Relaxed structures from a DFT study of Li on Zn's site in Zn2SnO4 (P4122)

They can include metastable forms and reference structures, such as a clean host or a free molecule. Learned potentials proposed many of the starting structures, and made any amorphous part.

A periodic cell (LiO160Sn40Zn79, charge -1), relaxed in r2SCAN:
280
Lattice="6.133 12.266 -8.6148 6.133 12.266 8.6148 12.266 -6.133 -8.6148" pbc="T T T"
Zn 17.095 6.143 -15.136
O 18.352 7.702 -15.098
O 16.822 3.201 -13.004
O 16.842 6.072 -12.985
O 16.829 9.346 -13.013
Sn 15.341 4.711 -12.936
O 13.834 6.079 -12.875
Zn 18.399 10.886 -12.926
O 13.842 9.338 -12.842
O 19.985 9.343 -12.829
Zn 16.847 7.695 -11.869
O 15.196 4.561 -10.86
O 15.195 10.691 -10.859
Zn 13.643 -0.005 -10.765
Sn 13.704 3.071 -10.777
O 12.327 4.57 -10.827
Zn 13.646 6.137 -10.777
Sn 13.699 9.202 -10.775
Sn 19.833 9.2 -10.766
O 12.323 10.701 -10.819
O 18.461 10.703 -10.818
Zn 19.778 12.268 -10.768
O 12.329 1.573 -10.72
O 15.196 1.583 -10.686
O 12.325 7.7 -10.716
O 15.197 7.715 -10.69
O 18.457 7.702 -10.714
O 18.459 13.837 -10.715
O 21.327 13.842 -10.684
Zn 10.711 4.577 -9.696
Zn 16.841 4.575 -9.697
Zn 10.697 10.722 -9.686
Zn 16.839 10.712 -9.697
O 13.83 0.07 -8.665
O 13.846 2.934 -8.704
O 13.831 6.196 -8.674
O 7.708 9.05 -8.698
O 13.844 9.064 -8.703
O 7.692 12.309 -8.673
O 13.826 12.331 -8.671
O 19.966 12.328 -8.666
O 19.977 15.195 -8.699
Li 12.271 -4.777 -8.605
O 10.703 0.07 -8.566
Zn 12.267 1.384 -8.618
Sn 15.333 1.432 -8.617
O 10.699 6.194 -8.563
O 16.831 6.191 -8.562
Zn 12.264 7.516 -8.617
Zn 18.397 7.51 -8.616
Sn 9.197 7.567 -8.616
Sn 15.333 7.568 -8.621
O 10.687 12.334 -8.556
O 16.832 12.33 -8.564
Zn 12.243 13.646 -8.625
Zn 18.4 13.65 -8.617
Sn 15.328 13.701 -8.614
Sn 21.468 13.701 -8.613
O 10.686 2.934 -8.532
O 10.688 9.06 -8.532
O 16.821 9.064 -8.534
O 16.819 15.197 -8.535
Zn 7.691 10.728 -7.556
Zn 13.825 -1.568 -7.546
Zn 7.687 4.571 -7.537
Zn 13.821 4.578 -7.542
Zn 13.82 10.713 -7.541
Zn 19.958 10.709 -7.532
Zn 19.973 16.857 -7.546
O 9.345 -4.552 -6.55
O 15.467 7.714 -6.551
Sn 10.864 -3.081 -6.489
Zn 10.889 -0.005 -6.466
O 9.336 1.583 -6.545
O 12.205 1.571 -6.515
O 15.471 1.579 -6.546
Sn 10.831 3.068 -6.461
Zn 10.883 6.135 -6.462
Zn 17.022 6.134 -6.462
O 6.071 7.689 -6.51
O 9.338 7.707 -6.545
O 12.205 7.701 -6.515
O 18.34 7.701 -6.517
Sn 4.702 9.199 -6.461
Sn 10.831 9.202 -6.461
Sn 16.964 9.201 -6.464
Zn 10.882 12.269 -6.466
Zn 17.024 12.269 -6.462
O 9.342 13.839 -6.529
O 12.209 13.833 -6.515
O 15.473 13.848 -6.546
O 18.342 13.836 -6.518
O 21.606 13.838 -6.543
Sn 10.827 15.328 -6.466
Sn 16.97 15.336 -6.466
Zn 17.024 18.401 -6.463
O 9.35 -1.574 -6.382
O 12.215 -1.552 -6.402
O 9.335 4.555 -6.377
O 12.203 4.57 -6.41
O 15.467 4.552 -6.382
O 6.092 10.677 -6.396
O 9.339 10.681 -6.373
O 12.206 10.701 -6.408
O 15.468 10.693 -6.383
O 18.337 10.702 -6.41
O 12.206 16.829 -6.408
O 15.472 16.821 -6.379
O 18.344 16.836 -6.415
O 21.607 16.809 -6.381
Zn 7.691 1.554 -5.383
Zn 13.823 1.555 -5.386
Zn 7.689 7.691 -5.384
Zn 13.825 7.693 -5.381
Zn 7.679 13.825 -5.387
Zn 13.821 13.823 -5.39
Zn 19.96 13.826 -5.383
Zn 19.979 19.96 -5.404
O 10.701 -0.055 -4.359
O 4.554 3.201 -4.385
O 10.686 3.208 -4.39
O 16.817 3.201 -4.396
O 4.561 6.066 -4.355
O 10.695 6.074 -4.362
O 16.826 6.073 -4.374
O 10.689 9.335 -4.39
O 16.813 9.342 -4.4
O 10.705 12.203 -4.358
O 16.832 12.21 -4.368
O 10.695 15.471 -4.39
O 16.824 15.472 -4.395
O 10.703 18.34 -4.357
O 16.833 18.339 -4.361
Zn 6.134 -1.377 -4.307
Sn 9.206 -1.441 -4.32
O 7.705 -0.063 -4.256
Zn 6.126 4.749 -4.302
Sn 9.195 4.7 -4.307
Sn 15.331 4.7 -4.31
Zn 12.263 4.758 -4.307
O 7.693 6.071 -4.252
O 13.828 6.072 -4.259
Sn 9.202 10.831 -4.306
Sn 15.332 10.833 -4.309
Zn 6.137 10.897 -4.312
Zn 12.268 10.886 -4.307
Zn 18.398 10.884 -4.302
O 13.834 12.209 -4.256
O 19.963 12.211 -4.256
Sn 9.202 16.966 -4.305
Zn 12.265 17.015 -4.31
Sn 15.334 16.965 -4.308
Zn 18.404 17.025 -4.315
O 13.831 18.335 -4.257
O 13.835 -0.056 -4.248
O 7.71 3.204 -4.224
O 13.841 3.204 -4.227
O 7.716 9.333 -4.219
O 13.838 9.34 -4.225
O 19.968 9.343 -4.215
O 7.709 12.206 -4.241
O 13.847 15.469 -4.225
O 19.98 15.478 -4.23
Zn 4.553 1.556 -3.21
Zn 10.708 1.557 -3.232
Zn 4.575 7.69 -3.232
Zn 10.71 7.691 -3.228
Zn 16.855 7.691 -3.227
Zn 10.708 13.823 -3.233
Zn 16.844 13.822 -3.234
Zn 10.71 19.961 -3.227
Zn 16.84 19.96 -3.232
Zn 7.514 -0.001 -2.159
Sn 7.561 3.065 -2.153
Sn 13.703 3.07 -2.155
O 2.914 4.558 -2.233
O 6.186 4.564 -2.201
O 9.058 4.555 -2.237
O 12.325 4.569 -2.21
O 15.194 4.551 -2.243
Zn 7.505 6.129 -2.15
Sn 7.567 9.199 -2.152
Sn 13.705 9.196 -2.15
O 6.195 10.699 -2.206
O 9.066 10.684 -2.233
O 12.328 10.697 -2.206
O 15.19 10.695 -2.242
O 18.45 10.713 -2.211
Zn 7.51 12.268 -2.155
Zn 13.65 12.261 -2.153
Sn 13.7 15.328 -2.155
O 9.065 16.823 -2.232
O 12.326 16.827 -2.206
O 15.195 16.818 -2.238
Zn 13.643 18.395 -2.154
Sn 13.699 21.464 -2.153
O 2.922 1.581 -2.064
O 6.194 1.563 -2.108
O 9.062 1.582 -2.07
Zn 13.651 6.136 -2.148
O 6.192 7.698 -2.098
O 9.06 7.707 -2.069
O 12.324 7.699 -2.102
O 15.191 7.708 -2.086
O 18.447 7.7 -2.134
Sn 19.8 9.183 -2.124
O 9.064 13.845 -2.065
O 12.327 13.827 -2.099
O 15.197 13.846 -2.072
O 12.328 19.957 -2.101
O 15.193 19.967 -2.073
Zn 4.554 4.558 -1.073
Zn 10.71 4.579 -1.079
Zn 16.844 4.597 -1.059
Zn 10.713 10.706 -1.073
Zn 16.84 10.697 -1.066
Zn 10.71 16.838 -1.073
O 7.71 2.929 -0.084
O 1.6 2.956 -0.079
O 7.704 6.192 -0.052
O 13.846 6.202 -0.06
O 13.846 9.049 -0.087
O 7.713 9.059 -0.081
O 7.698 12.323 -0.054
O 13.834 12.322 -0.051
O 7.711 15.195 -0.081
O 13.844 15.191 -0.084
O 13.833 18.452 -0.053
Sn 3.013 1.428 0.013
Zn 6.133 7.506 0.001
Zn 12.289 7.514 0.008
Sn 9.206 7.566 0
Sn 15.388 7.563 -0.014
Zn 12.268 13.637 0.003
Sn 9.197 13.698 0.005
Sn 15.333 13.697 0
Zn 12.266 19.775 0.003
O 4.553 2.916 0.086
O 4.566 6.19 0.051
O 10.707 6.196 0.052
O 16.84 6.177 0.059
O 4.555 9.061 0.081
O 10.689 9.062 0.088
O 16.798 9.091 0.081
O 10.698 12.324 0.057
O 10.688 15.191 0.09
O 10.699 18.454 0.056
O 10.693 21.318 0.083
Zn 7.689 4.573 1.077
Zn 7.694 10.707 1.081
Zn 13.841 10.69 1.073
O 6.073 7.696 2.099
O 9.34 7.711 2.071
O 12.205 7.701 2.107
O 9.332 13.842 2.075
O 12.206 13.831 2.101
O 3.21 4.561 2.242
Zn 4.751 6.129 2.153
Sn 4.7 9.199 2.153
Sn 10.835 9.203 2.159
O 6.073 10.698 2.204
O 9.338 10.689 2.244
O 12.212 10.7 2.204
Zn 10.889 12.263 2.16
Sn 10.828 15.328 2.163
O 9.335 16.818 2.245
O 12.204 16.827 2.21
Zn 10.881 18.395 2.16
Zn 7.691 7.691 3.231
Zn 7.682 13.825 3.255
O 10.686 9.342 4.227
Sn 9.195 10.842 4.321
Zn 6.133 10.896 4.311
O 10.702 12.209 4.257
Sn 9.19 16.957 4.321
O 7.712 9.333 4.389
O 7.693 12.203 4.37
O 6.176 10.676 6.395
O 9.061 10.673 6.38
Zn 7.437 12.275 6.523

A periodic cell (LiO160Sn40Zn79, charge +1), relaxed in r2SCAN:
280
Lattice="6.133 12.266 -8.6148 6.133 12.266 8.6148 12.266 -6.133 -8.6148" pbc="T T T"
O 18.356 7.707 -15.096
Zn 17.09 6.215 -14.885
O 16.829 3.213 -13.019
O 16.823 9.33 -13.022
Sn 15.335 4.693 -12.918
O 13.848 6.074 -12.887
O 16.842 6.063 -12.893
O 13.861 9.313 -12.857
Zn 18.401 10.893 -12.914
O 19.98 9.341 -12.828
Zn 16.848 7.719 -11.815
O 15.189 4.548 -10.851
O 15.198 10.678 -10.859
Zn 13.625 0.024 -10.781
Sn 13.695 3.065 -10.774
O 12.326 4.565 -10.837
Zn 13.645 6.13 -10.774
Sn 13.704 9.193 -10.78
Sn 19.837 9.204 -10.759
O 12.331 10.693 -10.831
O 18.459 10.701 -10.818
Zn 19.779 12.267 -10.767
Sn 13.804 -2.978 -10.674
O 12.317 1.563 -10.727
O 15.192 1.577 -10.698
O 12.331 7.693 -10.721
O 15.195 7.707 -10.682
O 18.467 7.702 -10.703
O 18.455 13.83 -10.717
O 21.331 13.854 -10.687
Zn 10.709 4.574 -9.7
Zn 16.837 4.572 -9.691
Zn 10.718 10.693 -9.69
Zn 16.839 10.706 -9.691
O 13.831 0.05 -8.694
O 13.838 2.917 -8.707
O 13.829 6.188 -8.674
O 7.71 9.043 -8.714
O 13.843 9.059 -8.704
O 7.7 12.309 -8.656
O 13.834 12.318 -8.674
O 19.966 12.331 -8.665
O 19.979 15.21 -8.706
O 10.7 0.079 -8.564
Zn 12.267 1.39 -8.613
Sn 15.335 1.428 -8.627
O 10.703 6.184 -8.561
O 16.83 6.191 -8.563
Zn 12.263 7.51 -8.62
Zn 18.398 7.508 -8.609
Sn 9.201 7.55 -8.612
Sn 15.326 7.563 -8.613
O 10.706 12.317 -8.568
O 16.835 12.319 -8.555
Zn 12.265 13.636 -8.618
Zn 18.396 13.643 -8.62
Sn 15.333 13.692 -8.615
Sn 21.46 13.711 -8.618
O 22.94 15.241 -8.553
O 10.686 2.933 -8.533
O 10.685 9.05 -8.533
O 16.82 9.055 -8.529
O 16.824 15.188 -8.538
Li 12.442 -4.69 -8.405
Zn 13.81 4.568 -7.553
Zn 7.699 10.701 -7.553
Zn 13.833 -1.539 -7.521
Zn 7.682 4.567 -7.531
Zn 13.823 10.702 -7.543
Zn 19.945 10.712 -7.538
Zn 19.989 16.861 -7.546
O 9.434 -4.636 -6.626
O 15.468 1.564 -6.557
O 21.608 13.874 -6.552
Sn 10.874 -3.051 -6.482
Zn 10.884 0.007 -6.46
O 9.337 1.577 -6.544
O 12.206 1.567 -6.52
Sn 10.831 3.068 -6.461
Zn 10.882 6.129 -6.464
Zn 17.024 6.115 -6.483
O 6.072 7.729 -6.528
O 9.334 7.705 -6.544
O 12.199 7.696 -6.521
O 15.467 7.707 -6.541
O 18.34 7.693 -6.5
Sn 4.705 9.231 -6.48
Sn 10.828 9.195 -6.462
Sn 16.962 9.192 -6.462
Zn 10.894 12.261 -6.46
Zn 17.023 12.261 -6.453
O 9.342 13.835 -6.522
O 12.208 13.828 -6.523
O 15.48 13.841 -6.545
O 18.343 13.824 -6.515
Sn 10.834 15.325 -6.462
Sn 16.977 15.334 -6.47
Zn 17.04 18.397 -6.467
O 9.341 -1.598 -6.382
O 12.222 -1.541 -6.4
O 15.466 4.533 -6.409
O 9.331 4.55 -6.377
O 12.204 4.566 -6.409
O 9.333 10.681 -6.376
O 12.203 10.696 -6.416
O 15.473 10.68 -6.373
O 18.341 10.685 -6.384
O 6.051 10.757 -6.443
O 12.208 16.824 -6.42
O 15.484 16.819 -6.387
O 18.364 16.831 -6.426
O 21.65 16.887 -6.393
Zn 13.823 1.545 -5.393
Zn 7.69 1.553 -5.383
Zn 7.689 7.689 -5.387
Zn 13.807 7.695 -5.395
Zn 7.7 13.822 -5.354
Zn 13.826 13.829 -5.394
Zn 19.958 13.817 -5.389
Zn 20 19.943 -5.42
O 10.698 -0.065 -4.365
O 4.53 3.202 -4.376
O 10.685 3.204 -4.39
O 16.808 3.188 -4.406
Sn 15.305 4.671 -4.352
O 16.817 6.035 -4.401
O 4.562 6.08 -4.368
O 10.694 6.071 -4.364
O 10.685 9.336 -4.392
O 16.81 9.31 -4.377
O 10.69 12.212 -4.365
O 10.691 15.468 -4.392
O 16.832 15.469 -4.401
O 10.706 18.331 -4.368
O 16.845 18.335 -4.375
Zn 6.132 -1.382 -4.307
Sn 9.201 -1.444 -4.315
O 7.699 -0.069 -4.258
Sn 9.194 4.697 -4.31
Zn 6.131 4.756 -4.304
Zn 12.255 4.759 -4.31
O 7.695 6.073 -4.255
O 13.83 6.072 -4.268
Sn 9.199 10.83 -4.305
Sn 15.317 10.832 -4.31
Zn 6.141 10.856 -4.277
Zn 12.257 10.907 -4.324
Zn 18.392 10.852 -4.293
O 13.829 12.215 -4.26
O 16.84 12.182 -4.344
Sn 9.205 16.961 -4.302
Zn 12.271 17.013 -4.315
Sn 15.34 16.962 -4.316
Zn 18.408 17.022 -4.322
O 13.837 18.331 -4.261
O 13.84 -0.06 -4.249
O 7.703 3.203 -4.225
O 13.823 3.193 -4.235
O 7.702 9.336 -4.222
O 13.818 9.35 -4.235
O 7.69 12.194 -4.243
O 19.95 12.19 -4.244
O 13.847 15.471 -4.229
O 19.986 15.466 -4.235
O 19.953 9.302 -4.131
Zn 16.652 7.641 -3.324
Zn 4.561 1.553 -3.223
Zn 10.703 1.552 -3.236
Zn 4.583 7.696 -3.232
Zn 10.696 7.687 -3.236
Zn 10.704 13.825 -3.226
Zn 16.828 13.823 -3.242
Zn 10.711 19.942 -3.241
Zn 16.857 19.951 -3.244
O 15.188 4.551 -2.275
Zn 7.514 -0.006 -2.159
Sn 7.569 3.057 -2.156
Sn 13.689 3.065 -2.164
O 9.063 4.549 -2.239
O 2.972 4.596 -2.225
O 6.201 4.564 -2.209
O 12.333 4.58 -2.205
Zn 7.52 6.13 -2.152
Zn 13.638 6.148 -2.169
Sn 13.629 9.23 -2.165
O 18.45 10.627 -2.184
O 6.196 10.691 -2.189
O 9.057 10.685 -2.234
O 12.29 10.735 -2.215
O 15.168 10.693 -2.243
Zn 13.638 12.281 -2.158
Sn 13.696 15.331 -2.158
O 9.064 16.828 -2.23
O 12.319 16.827 -2.209
O 15.196 16.815 -2.245
Zn 13.644 18.376 -2.152
Sn 13.735 21.407 -2.182
O 2.835 1.554 -2.057
O 6.178 1.564 -2.103
O 9.057 1.568 -2.073
O 6.195 7.693 -2.098
O 9.062 7.705 -2.071
O 12.297 7.699 -2.084
O 15.097 7.754 -2.129
Sn 7.571 9.193 -2.143
Zn 7.512 12.264 -2.143
O 9.061 13.846 -2.059
O 12.319 13.836 -2.096
O 15.191 13.846 -2.073
O 12.326 19.94 -2.104
O 15.215 19.938 -2.074
O 17.913 7.227 -1.759
Zn 16.862 4.469 -1.238
Zn 10.709 4.572 -1.081
Zn 10.688 10.719 -1.062
Zn 16.803 10.74 -1.073
Zn 10.709 16.848 -1.07
Zn 4.622 4.574 -1.046
O 17.132 6.481 -0.681
O 1.572 2.917 -0.057
O 7.709 2.92 -0.086
O 7.722 6.188 -0.054
O 13.986 6.21 -0.074
Sn 15.401 7.673 -0.088
O 7.725 9.05 -0.077
O 13.843 9.079 -0.094
O 13.83 12.333 -0.054
O 7.706 15.197 -0.073
O 13.836 15.196 -0.085
O 13.83 18.446 -0.051
Sn 3.048 1.391 0.04
O 10.74 6.194 0.048
Zn 6.148 7.503 0.002
Zn 12.316 7.5 0.01
Sn 9.226 7.562 -0.003
O 7.699 12.325 -0.045
Sn 9.194 13.704 0.013
Zn 12.261 13.651 0.005
Sn 15.327 13.711 -0.001
Zn 12.274 19.774 -0.005
O 4.529 2.909 0.078
O 4.575 6.192 0.057
O 4.558 9.052 0.073
O 10.698 9.068 0.089
O 16.816 9.14 0.087
O 10.695 12.334 0.067
O 10.678 15.202 0.095
O 10.698 18.475 0.062
Zn 7.7 4.57 1.074
Zn 7.702 10.7 1.073
Zn 13.823 10.722 1.079
O 6.081 7.689 2.094
O 9.362 7.701 2.067
O 12.239 7.701 2.083
Sn 4.703 9.183 2.14
O 9.322 13.847 2.09
O 12.199 13.836 2.11
O 3.208 4.549 2.238
Zn 4.758 6.127 2.153
Sn 10.842 9.199 2.155
O 6.08 10.686 2.203
O 9.338 10.695 2.249
O 12.208 10.705 2.213
Zn 10.885 12.268 2.161
Sn 10.824 15.331 2.161
O 12.191 16.838 2.216
Zn 10.892 18.418 2.155
O 9.319 16.815 2.251
Zn 7.705 7.674 3.212
Zn 7.682 13.806 3.256
O 10.696 9.341 4.222
Sn 9.192 10.837 4.317
Zn 6.138 10.863 4.288
O 10.687 12.211 4.266
Sn 9.198 16.973 4.308
O 7.734 9.319 4.369
O 7.673 12.22 4.441
O 6.225 10.616 6.348
O 9.07 10.659 6.382
Zn 7.485 12.189 6.568

A periodic cell (LiO64Sn16Zn31, charge +1), relaxed in r2SCAN with forces of up to 0.29 eV/Å left:
112
Lattice="6.133 6.133 -8.6148 6.133 -6.133 -8.6148 -6.133 6.133 -8.6148" pbc="T T T"
O 6.029 4.606 -23.649
O 4.559 6.089 -21.666
O 4.529 3.2 -21.609
Zn 6.121 4.775 -21.557
O 7.681 3.229 -21.463
O 2.863 4.499 -19.453
Sn 7.538 3.081 -19.393
O 6.153 4.576 -19.449
O 6.165 1.578 -19.314
O 9.038 1.597 -19.334
O 2.938 7.679 -19.309
O 2.856 1.65 -19.169
Zn 4.542 4.548 -18.298
O 7.724 0.08 -17.282
Sn 9.236 1.456 -17.283
O 7.7 2.928 -17.324
O 1.575 6.171 -17.273
O 1.577 9.028 -17.322
O 4.586 0.043 -17.173
O 10.691 0.053 -17.18
Zn 6.138 1.367 -17.233
O 4.564 6.173 -17.183
Zn 0.001 7.51 -17.224
Sn 3.077 7.556 -17.234
Sn 3.024 1.33 -17.125
O 4.413 2.922 -17.116
O 1.295 2.727 -16.629
Zn 1.538 10.673 -16.155
Zn 1.56 4.714 -15.996
O 0.469 2 -15.554
Zn 10.729 -0.099 -15.186
O 9.481 1.577 -15.181
Sn -1.411 3.169 -15.187
O 3.202 7.699 -15.161
Zn 4.82 -0.001 -15.059
O 3.316 1.503 -15.087
O 6.132 1.583 -15.149
Sn 4.729 3.064 -15.068
Zn 4.754 6.131 -15.077
O -0.054 7.72 -15.118
Sn -1.443 9.192 -15.073
O 3.228 4.557 -14.957
O 6.084 4.572 -15.027
O -0.098 4.688 -14.983
Zn -1.431 6.198 -15.043
Zn 7.753 1.557 -14.021
Zn 1.565 7.7 -13.986
Zn 1.738 1.594 -13.921
O -1.524 3.18 -13.102
O 4.557 -2.917 -13.008
O 4.57 -0.068 -12.955
O 4.569 3.203 -13.001
O 4.586 6.078 -12.972
O 7.699 -2.942 -12.9
Sn 3.056 -1.432 -12.936
Zn 6.128 -1.359 -12.946
Sn 9.198 -1.44 -12.922
O 7.709 -0.065 -12.88
O 1.552 -0.039 -12.901
O 7.739 3.181 -12.852
Sn -3.058 4.678 -12.929
Sn 3.09 4.713 -12.893
Zn -0.01 4.789 -12.904
Zn 6.146 4.756 -12.922
O -1.598 6.093 -12.93
O 1.578 6.08 -12.861
O 1.587 3.227 -12.839
Zn -1.558 1.564 -11.881
Zn 4.556 7.698 -11.865
Zn 4.587 1.562 -11.836
Zn -1.598 7.704 -11.796
Sn 7.489 -3.126 -10.894
O 2.891 -1.553 -10.872
O -3.188 4.517 -10.867
O 6.194 -1.593 -10.8
Zn 1.357 0.006 -10.776
Zn 7.515 -0.026 -10.755
Sn 7.576 3.037 -10.78
Sn 1.43 3.075 -10.77
O 6.191 4.524 -10.834
O 0.057 4.574 -10.826
O 2.927 4.561 -10.84
Zn 1.372 6.143 -10.764
O 6.171 -4.601 -10.725
O 6.206 1.534 -10.715
O 0.052 1.574 -10.74
O 2.922 1.586 -10.699
Zn 4.534 -1.522 -9.714
Zn -1.558 4.559 -9.689
Zn 4.58 4.572 -9.685
Li 6.069 -4.952 -8.782
O 1.565 0.069 -8.685
O 1.569 2.925 -8.707
O -4.576 6.12 -8.687
O 4.515 -3.15 -8.581
O 4.564 0.075 -8.567
Zn -0.008 1.372 -8.628
Sn 3.066 1.444 -8.63
O -1.575 2.916 -8.534
O 4.556 2.929 -8.526
Zn 1.553 -1.549 -7.564
Zn 1.543 4.575 -7.571
O 3.202 1.571 -6.552
O -0.069 1.56 -6.527
Sn -1.444 3.061 -6.464
O 3.189 -1.554 -6.387
O -2.939 4.544 -6.381
O 3.173 4.528 -6.379
O -0.06 4.558 -6.418
Zn 1.547 1.509 -5.417
O 1.581 -0.065 -4.224
Zn 1.345 -0.042 -2.111

A periodic cell (LiO64Sn16Zn31, charge +1), relaxed in HSE06 with forces of up to 0.24 eV/Å left:
112
Lattice="6.133 6.133 -8.6148 6.133 -6.133 -8.6148 -6.133 6.133 -8.6148" pbc="T T T"
O 6.021 4.631 -23.673
Zn 4.818 6.238 -23.496
O 4.53 3.216 -21.631
O 7.679 3.226 -21.454
Sn 3.064 4.692 -21.524
Zn 6.14 4.752 -21.523
O 4.558 6.065 -21.518
O 2.978 4.587 -19.451
O 8.959 1.627 -19.35
Sn 7.513 3.095 -19.387
O 6.188 4.599 -19.426
O 2.829 1.555 -19.274
O 6.157 1.585 -19.326
Sn 1.559 3.161 -19.281
O 2.947 7.689 -19.28
Zn 4.614 4.595 -18.251
O 1.602 0.045 -17.259
O 7.849 0.09 -17.299
Sn 9.26 1.549 -17.318
O 1.588 2.907 -17.292
O 7.708 2.946 -17.33
O 1.572 6.196 -17.292
O 1.58 9.049 -17.335
O 4.6 0.065 -17.178
Sn 3.07 1.395 -17.188
Zn 6.172 1.366 -17.228
O 4.571 6.217 -17.154
Zn 0.009 7.535 -17.225
Sn 3.065 7.568 -17.212
O 4.533 2.912 -17.14
Li 0.191 1.441 -17.006
Zn 1.55 4.589 -16.141
O 9.433 1.505 -15.25
O 3.194 7.721 -15.159
Zn 4.772 -0.014 -15.057
O -0.061 1.605 -15.094
O 3.23 1.559 -15.144
O 6.091 1.556 -15.144
Sn -1.413 3.103 -15.089
Sn 4.709 3.05 -15.085
Zn 4.76 6.124 -15.083
Zn -1.399 6.165 -15.072
O -0.088 7.749 -15.135
Sn -1.451 9.242 -15.089
O 3.212 -1.596 -14.97
O 9.349 -1.529 -14.973
O 3.203 4.52 -15.009
O 6.07 4.548 -15.031
O -0.071 4.607 -15.022
Zn 7.722 1.527 -14.035
Zn 1.565 1.559 -13.988
Zn 1.534 7.696 -14.006
O 4.541 -2.963 -12.999
O 4.582 -0.106 -12.952
O -1.586 3.213 -13.025
O 4.544 3.186 -13.029
Sn 3.044 4.669 -12.967
O 4.544 6.028 -13.012
O -1.597 6.077 -12.972
Sn 3.063 -1.446 -12.918
Zn 6.136 -1.432 -12.902
O 1.575 -0.07 -12.872
O 7.704 -0.091 -12.867
O 7.756 3.16 -12.858
Zn 6.136 4.728 -12.94
Zn -0.018 4.765 -12.917
O 1.57 6.065 -12.886
O 1.569 3.206 -12.833
O 7.707 -2.966 -12.734
Zn 4.578 1.544 -11.858
Zn 4.383 7.633 -11.93
Zn -1.582 7.687 -11.853
Zn -1.537 1.593 -11.821
O 2.91 -1.576 -10.866
O -3.196 4.522 -10.86
O 6.238 4.479 -10.881
O 2.93 4.554 -10.901
O 6.203 -1.651 -10.787
Zn 1.401 0.024 -10.768
Zn 7.509 0.009 -10.771
Sn 7.611 3.015 -10.798
Sn 1.44 3.084 -10.772
O 0.079 4.583 -10.815
Zn 1.378 6.156 -10.785
O 6.209 1.547 -10.725
O 0.082 1.59 -10.707
O 2.937 1.61 -10.674
Zn 4.601 4.481 -9.856
Zn 4.543 -1.511 -9.679
Zn -1.551 4.568 -9.686
O 4.858 6.506 -9.3
O 1.578 0.098 -8.662
O 1.585 2.962 -8.711
O 4.559 0.121 -8.563
Zn 0.005 1.404 -8.607
Sn 3.06 1.477 -8.612
O 4.508 -3.102 -8.505
O -1.585 2.924 -8.514
O 4.528 2.998 -8.534
Zn 1.564 -1.534 -7.545
Zn -4.573 4.573 -7.539
Zn 1.568 4.603 -7.54
O 3.193 1.63 -6.551
O -0.066 1.572 -6.492
Sn -1.439 3.059 -6.456
O 3.192 -1.577 -6.357
O -0.053 4.545 -6.393
Zn 1.553 1.535 -5.358
Sn 3.055 -1.437 -4.304
O 1.546 -0.065 -4.187
Zn 1.353 -0.082 -2.03
O -0.515 1.076 -1.724

A periodic cell (LiO64Sn16Zn31, charge -1), relaxed in HSE06 with forces of up to 0.12 eV/Å left:
112
Lattice="6.133 6.133 -8.6148 6.133 -6.133 -8.6148 -6.133 6.133 -8.6148" pbc="T T T"
Zn 4.806 6.147 -23.746
O 4.544 3.2 -21.628
O 4.56 6.055 -21.594
Zn 6.128 4.752 -21.539
O 7.717 3.203 -21.443
O 2.922 4.553 -19.482
Sn 7.574 3.064 -19.379
O 6.204 4.558 -19.431
O 2.929 1.593 -19.288
O 6.205 1.575 -19.342
O 9.06 1.586 -19.306
O 2.935 7.718 -19.293
Zn 4.564 4.566 -18.309
O 1.576 0.06 -17.287
O 7.711 0.087 -17.285
O 7.716 2.926 -17.328
O 1.614 2.959 -17.324
O 1.573 6.213 -17.279
O 1.586 9.06 -17.329
O 4.553 0.086 -17.179
O 10.69 0.059 -17.175
Li 0.007 1.364 -17.217
Sn 3.024 1.441 -17.221
Zn 6.132 1.391 -17.231
Sn 9.243 1.439 -17.243
O 4.557 6.207 -17.183
Sn 3.065 7.574 -17.233
O 4.548 2.928 -17.135
Zn 1.552 4.566 -16.166
O 3.203 1.585 -15.158
O 9.336 1.593 -15.174
O 3.2 7.722 -15.174
Zn 4.743 0.007 -15.085
O -0.069 1.577 -15.091
O 6.059 1.576 -15.121
Sn -1.416 3.056 -15.1
Sn 4.688 3.063 -15.084
Zn -1.392 6.126 -15.077
Zn 4.747 6.131 -15.079
O -0.08 7.704 -15.125
Sn -1.446 9.2 -15.071
O 3.201 -1.585 -14.984
O 9.332 -1.596 -14.982
O -0.068 4.573 -15.024
O 3.205 4.551 -14.983
O 6.059 4.557 -15.032
O -0.064 10.675 -15.019
Zn 1.537 1.557 -14.005
Zn 7.702 1.555 -14.015
Zn 1.549 7.687 -13.999
O 4.543 -2.926 -13.025
O 4.557 -0.074 -12.975
O -1.582 3.211 -13.019
O 4.547 3.202 -13.02
O -1.576 6.065 -12.968
O 4.556 6.058 -12.981
Sn 3.065 -1.441 -12.924
Zn 6.136 -1.385 -12.922
Sn 9.198 -1.44 -12.924
O 1.575 -0.074 -12.868
O 7.707 -0.069 -12.88
Zn -0.005 4.748 -12.926
Sn 3.067 4.692 -12.926
Zn 6.136 4.751 -12.924
O 1.574 6.059 -12.873
O 7.713 -2.921 -12.827
O 1.588 3.207 -12.821
O 7.72 3.2 -12.833
Zn -1.551 1.556 -11.868
Zn 4.582 1.554 -11.849
Zn -1.571 7.688 -11.832
O 2.925 -1.582 -10.866
O -3.202 4.536 -10.866
O 2.929 4.547 -10.866
O 6.199 -4.557 -10.761
O 6.199 -1.562 -10.823
Zn 1.384 -0.002 -10.769
Zn 7.521 -0.008 -10.77
Sn 1.441 3.069 -10.766
Sn 7.574 3.065 -10.776
O 6.194 4.542 -10.828
O 0.074 4.561 -10.814
Zn 1.388 6.139 -10.763
Sn 7.546 -3.08 -10.746
O 0.075 1.576 -10.721
O 2.931 1.588 -10.675
O 6.21 1.57 -10.723
Zn 4.578 -1.565 -9.683
Zn -1.564 4.598 -9.69
Zn 4.58 4.604 -9.673
O 1.574 0.074 -8.665
O 1.584 2.934 -8.707
O 4.556 0.081 -8.569
Zn -0.001 1.383 -8.616
Sn 3.064 1.443 -8.614
Zn 6.132 1.388 -8.616
O 4.514 -3.169 -8.521
O -1.587 2.933 -8.524
O 4.545 2.928 -8.518
Zn -4.584 4.604 -7.559
Zn 1.567 -1.567 -7.54
Zn 1.562 4.599 -7.543
O 3.195 1.586 -6.554
O -0.077 1.576 -6.511
Sn -1.442 3.07 -6.464
O 3.208 -1.579 -6.366
O -0.076 4.562 -6.419
Zn 1.548 1.556 -5.364
Sn 3.066 -1.439 -4.311
O 1.571 -0.078 -4.253
Zn -1.54 1.556 -3.229
Zn 1.321 0.015 -2.1
